Simulation summary

[HSE06 on r2SCAN geometries] amorphous In-Zn oxide (In:Zn = 1:2), O atom (bonded to 2 In and 2 Zn; 3.80 Å from the defect) at interstitial H (charge +1; as a hydroxyl; nearest metals Zn at 2.5 Å, In at 2.6 Å, Zn at 2.6 Å, Zn at 2.6 Å and In at 3.0 Å) (remark: such values missed their lab check; a learned potential made the glass; includes a lasting rearrangement of the glass): nuclear quadrupole coupling constant C_Q of ¹⁷O = -2.24 MHz